Simulation summary

Task: estimate the r2SCAN+rVV10 result for a reconstructed α-cristobalite SiO2(101) with NH2, after replacing 3.7 NH2 per nm² by F (cell area 1.63 nm²) (remark: from a provisional projection; the surface is metastable, as it has a lower form).
Answer: mean F-Si ICOHP (added F bonded to 1 Si) -9.10 eV and mean F-Si bond order ICOBI (added F bonded to 1 Si) 0.68

Task: estimate the PBEsol result for (Zn, Sn)-codoped GaN in the rocksalt structure (4.17% and 4.17% of cation sites, respectively) (zero stress, one Ga44Zn2Sn2N48 special quasirandom structure (SQS)) (remark: not checked against measurements).
Answer: lattice constant a 4.243 Å

Q: What does LAK on r2SCAN geometries give for an In atom (bonded to 6 O; 3.37 Å from the defect) at interstitial H (charge +1; as a hydroxyl; nearest metals Zn at 2.2 Å, Zn at 2.3 Å, Zn at 2.5 Å, Zn at 2.7 Å and Zn at 2.7 Å) in amorphous In-Zn oxide (In:Zn = 1:3) (remark: such values missed their lab check, which had only other elements; a learned potential made the glass)?
A: The quadrupole coupling C_Q of ¹¹⁵In is -77 MHz.

Q: What does rev-vdW-DF2 give for the reaction Ir(cyclo[CCH2CH2CHCHCH2CH2CH])(Cp)* → Ir(Cp)* + cyclo[CCH2CH2CHCHCH2CH2CH]* on Ir(100) (remark: the saddle is mainly another motion than the bond's breaking; further bonds break past the saddle)?
A: The Ir-C distance in the transition state (breaking bond) is 3.12 Å, the magnitude of the transition state's imaginary frequency (rigid slab) is 49 cm-1, the net Bader charge on the adsorbate in the transition state is -0.29 e and the zero-point correction to the forward barrier is -0.11 eV.